Compound  Space group  Case  Theory  Remark  Result
Ag2SbTe2Se  Cmc21  (110) surface, 12.4 Å film  DFT-HSE06  -  mean density of states in a window of roughly ±0.2 eV centred on EF 0.349 states/eV per atom
(0001)-oriented hcp tin surface  No. 194  5.3 Å film  LDA+SOC  -  mean density of states in a window of roughly ±0.2 eV centred on EF 0.423 states/eV per atom
(110)-oriented Mn₃Au₄ surface  No. 139  11.7 Å film  GAM  not the ground state  mean density of states in a window of roughly ±0.2 eV centred on EF 0.579 states/eV per atom; spin polarization P close to the Fermi level -44.61 %; largest local magnetic moment (spin contribution) 4.222 Bohr magnetons
(100)-oriented SrLa₄Se₅ surface  No. 139  8.5 Å film  r²SCAN+D3(BJ)  -  mean density of states in a window of roughly ±0.2 eV centred on EF 0.557 states/eV per atom
OsOCl₂  No. 71  ultrathin sheet, 2 layers  HSE06+D3(BJ)  -  mean density of states in a window of roughly ±0.2 eV centred on EF 0.175 states/eV per atom
(100)-oriented Y₄AsTe₃ surface  No. 139  6.0 Å film  rev-vdW-DF2  doubtful  mean density of states in a window of roughly ±0.2 eV centred on EF 0.507 states/eV per atom
Zr₃In  -  (0001) slab, about 10 Å thick, with Al for the outermost In  v2-sregTM  -  mean density of states in a window of roughly ±0.2 eV centred on EF 1.472 states/eV per atom
Ti3Ta2C4  C2/m  (001) surface, 19.6 Å film  r²SCAN+SOC  -  mean density of states in a window of roughly ±0.2 eV centred on EF 0.398 states/eV per atom
(100)-oriented HfNbAu surface  No. 129  3.4 Å film  DFT-r2SCAN  -  mean density of states in a window of roughly ±0.2 eV centred on EF 0.866 states/eV per atom
Ca2LaCu4Ga2  C2/m  -  DFT-PBEsol  -  mean density of states in a window of roughly ±0.2 eV centred on EF 0.615 states/eV per atom
Mg₅Zr₄  -  (101) slab, about 8 Å thick ({103} on the underlying tetragonal axes), with In for the outermost Mg  rev-vdW-DF2  -  mean density of states in a window of roughly ±0.2 eV centred on EF 0.855 states/eV per atom
(110)-oriented Ca₂AuGa surface  No. 123  7.6 Å film  DFT-r2SCAN  -  mean density of states in a window of roughly ±0.2 eV centred on EF 0.725 states/eV per atom
(100)-oriented RuPdO₄ surface  No. 65  9.5 Å film  mBEEF  -  mean density of states in a window of roughly ±0.2 eV centred on EF 0.611 states/eV per atom
(10-11)-oriented La₄ZnAl₂ surface  No. 166  8.9 Å film  rev-vdW-DF2  -  mean density of states in a window of roughly ±0.2 eV centred on EF 0.943 states/eV per atom
PtBi2Se  R-3m  -  DFT-PBEsol  -  mean density of states in a window of roughly ±0.2 eV centred on EF 0.489 states/eV per atom; mean Fermi speed 9.235 10⁵ m/s; G_Hill 22.13 GPa; E_Hill 60.95 GPa; elastic constant C11 104.3 GPa; elastic constant C12 55.34 GPa
IrSi (iridium monosilicide)  No. 14  (100)-oriented surface, 16.8 Å film  DFT-PBEsol  -  mean density of states in a window of roughly ±0.2 eV centred on EF 0.344 states/eV per atom
Sc2Cu2Zn3  C2/m  -  r²SCAN+D3(BJ)  -  mean density of states in a window of roughly ±0.2 eV centred on EF 0.526 states/eV per atom
Sc6Ru5Ge  Immm  (001) surface, 20.2 Å film  DFT-r2SCAN  -  mean density of states in a window of roughly ±0.2 eV centred on EF 0.605 states/eV per atom
(100)-oriented MgLaPdSi₂ surface  No. 119  8.3 Å film  TASK  -  mean density of states in a window of roughly ±0.2 eV centred on EF 0.411 states/eV per atom
(001)-oriented AuSn₄Sb surface  No. 15  5.9 Å film  DFT-r2SCAN  -  mean density of states in a window of roughly ±0.2 eV centred on EF 0.363 states/eV per atom
(110)-oriented Mg₂CuAl surface  No. 99  8.5 Å film  DFT-PBEsol  -  mean density of states in a window of roughly ±0.2 eV centred on EF 0.438 states/eV per atom
(11-20)-oriented Co₃PdNi₂ surface  No. 187  5.1 Å film  DFT-r2SCAN  -  mean density of states in a window of roughly ±0.2 eV centred on EF 0.958 states/eV per atom; largest local magnetic moment (spin contribution) 2.183 Bohr magnetons
(10-10)-oriented Nb₂RhAl₃ surface  No. 194  4.5 Å film  DFT-PBEsol  -  mean density of states in a window of roughly ±0.2 eV centred on EF 0.961 states/eV per atom
(100)-oriented Ir₈Pt surface  No. 139  16.3 Å film  DFT-HSE06  -  mean density of states in a window of roughly ±0.2 eV centred on EF 0.819 states/eV per atom